Computed values

Within DFT-r2SCAN, a Zn atom (neighbours O at 1.89, 1.97 and 2.01 Å; nearest metal In at 2.77 Å; 4.78 Å from the defect) with the most spin in its sphere at an O vacancy holding one H (charge 0; as H on metal; the missing O was bonded to 1 In, 1 Ga and 2 Zn; nearest metals Ga at 1.6 Å, Zn at 1.9 Å, In at 2.6 Å, Zn at 2.6 Å and Zn at 3.6 Å) in amorphous In-Ga-Zn oxide (In:Ga:Zn = 1:3:2) (remark: a learned potential made the glass; it may ionize in a larger cell; this form is never the stable one in HSE06) is found to have an atomic s spin population ρs in the PAW sphere of 0.083 electrons, a p-projected spin density integrated over the atomic PAW sphere of 0.063 electrons and an on-site d spin population (PAW sphere) of 0.002 electrons.
Cu_i migration in cubic ZrC (zirconium carbide) (Fm-3m) was studied in optB86b-vdW on r2SCAN geometries (remark: not checked against measurements), where its Em (3D) equals 1.27 eV and its transition-state solution energy of Cu, highest saddle, vs. elemental bulk Cu equals 6.26 eV.
the gas-phase dissociative ionization e⁻ + SiHF2Br → SiHF2 + Br⁺ + 2 e⁻ was studied in B2GP-PLYP-D3(BJ)//ωB97X-D3(BJ) (remark: not checked against measurements), where its thermochemical onset at 0 K equals 15.83 eV.
Within scalar-relativistic Hartree-Fock, an isolated pair of neutral Mn and Mo atoms (lowest electronic state found, relative to the separate atoms) (remark: not checked against measurements) is found to have a pair interaction energy at an interatomic distance of 2 Å of 3.546 eV and a pair interaction energy at an interatomic distance of 2.2 Å of 1.973 eV.
Within r2SCAN+rVV10//rev-vdW-DF2, ScCl3(ads) on Al3Sc(111) with Al/Sc termination (remark: the same calculation in rev-vdW-DF2 missed its lab check on binding energies) is found to have an adsorption free energy in the harmonic approximation at 200 °C and 10 Pa of -1.75 eV, an adsorption free energy in the harmonic approximation at 300 °C and 10 Pa of -1.48 eV and an adsorption free energy in the harmonic approximation at 400 °C and 10 Pa of -1.22 eV.
An O atom (bonded to 2 Ga and 1 Zn at 1.83 to 2.13 Å) in amorphous gallium-zinc oxide (1:5 Ga:Zn) (melt-quench model no. 1, without defects) was studied in LAK on r2SCAN geometries (remark: such values missed their lab check; a learned potential made the glass; the sign means little, as η is near 1), where its electric quadrupole coupling constant C_Q of the O-17 nucleus equals -5.08 MHz.
Within r2SCAN-D4//ωB97X-D3(BJ), the gas-phase ion-pair formation e⁻ + Ru(Me-amd)(CO) → Ru(CO)⁺ + Me-amd⁻ + e⁻ (Me-amd: N,N'-dimethylacetamidinato) (remark: not checked against measurements) is found to have a thermochemical onset at 0 K of 9.59 eV.
Within DFT-r2SCAN, an O atom (bonded to 1 Ga and 2 Zn; 2.86 Å from the defect) at an O vacancy holding one H (charge +1; as H on metal; the missing O was bonded to 1 In and 2 Zn; nearest metals Zn at 1.9 Å, In at 2.1 Å, Zn at 2.4 Å, Zn at 3.0 Å and Zn at 3.0 Å) in amorphous In-Ga-Zn oxide (In:Ga:Zn = 1:3:6) (remark: such values missed their lab check; a learned potential made the glass) is found to have an electric quadrupole coupling constant C_Q of the O-17 nucleus of 4.86 MHz and an electric field gradient asymmetry parameter of 0.39.
Within HSE06 on r2SCAN geometries, an O atom (bonded to 3 Ga and 1 Zn at 1.84 to 2.31 Å) in amorphous phase of In-Ga-Zn-O with 1:2:1 cation stoichiometry (melt-quench model no. 1, without defects) (remark: such values missed their lab check; a learned potential made the glass) is found to have an electric quadrupole coupling constant C_Q of the O-17 nucleus of -3.47 MHz.
Within DFT-r2SCAN, Si substituting for Co at the coincidence interface of Si-terminated CoSi2(111) with N-terminated WC-type TaN(0001) (0.86 nm² per antisite atom, 7:12 surface unit cells, rotation angle 10.9°, misfit strains of -2.2% and -2.2% taken up by TaN) (remark: not checked against measurements; an idealized interface, with no sites tried inside the TaN; a lower structure may exist; the clean interface may be only metastable; the conductor would break within itself first; the fracture surfaces are metastable) is found to have a free-surface segregation energy of an antisite atom in CoSi2, segregated to the CoSi2 fracture surface (negative if bound) of -1.47 eV.
gaseous SbCl3(OH2) (name: aquatrichloroantimony) was studied in ωB97X-D3(BJ), where its ZPVE equals 0.759 eV, its harmonic wavenumber of the lowest-frequency vibration equals 86 cm⁻¹ and its highest harmonic frequency ω_max equals 3909 cm⁻¹.
An Al atom (bonded to 5 O at 1.74 to 1.97 Å; 2.8 Å into the amorphous Al2O3 from the interface) in a stack of Al2O3 on Ga-terminated GaSb(001) was studied in r2SCAN ΔSCF on HSE06 geometries (remark: atoms' shifts narrowly missed their lab check; one small model of the interface; the frozen core made Al's shifts 12% off in test molecules), where its EB − ⟨EB⟩ for Al 2p (average taken inside the amorphous Al2O3) equals -0.48 eV.
Within r2SCAN+rVV10, wurtzite GaN with Mg on 8.33% of the cation sites and O on 8.33% of the anion sites (stress-free, one quasi-random Ga44Mg4N44O4 cell) is found to have a mean Born effective charge of O, ⊥ c of -2.45 e and an average cc component of the Born effective charge tensor of O of -2.62 e.
H2O2 adsorbate on Si(111) with a complete Si–CH3 termination layer (0.87 intact molecules per nm²) was studied in r2SCAN+rVV10 (remark: not checked against measurements; at best metastable, as a reacted form is lower in r2SCAN+rVV10), where its ΔE_ads (negative means binding) equals -0.21 eV.
Within ωB97M-V/C-PCM//B3LYP-D4 with no outer waters, the reaction [Ru(H2O)6]³⁺ + C5H7O2⁻ ⇌ [Ru(C5H7O2)(H2O)4]²⁺ + 2 H2O in aqueous solution (ligand, in any protonation state: acetylacetonate) (remark: the same calculation in ωB97M-V/SMD missed its lab check) is found to have a common logarithm of the equilibrium binding constant at 25 °C of 40.2.
In experiments on Al3Nb (I4/mmm), a = 3.841, c = 8.641 Å. D022 Al3Nb (I4/mmm) (D022 structure) was studied in DFT-r2SCAN, where its lattice parameter a equals 3.8345 Å and its c-axis length equals 8.5786 Å.